Calculated properties

Task: estimate the a learned potential (on structures that it relaxed and DFT didn't) result for SnCaO3 (space group R-3) (ion: Li, by: interstitial, directions: 1).
Answer: ML-potential diffusion barrier for interstitial lithium along the most favourable path 1.67 eV